First-principles data

Crystal & Symmetry & Method & Result \\
\hline
α-SeO$_{2}$ & - & r2SCAN+D3 & interchain binding energy 341 meV/Å; interchain binding energy without dispersion correction 268 meV/Å \\
orthorhombic NBrO$_{3}$ & #19 & rev-vdW-DF2 & interchain binding energy 67 meV/Å \\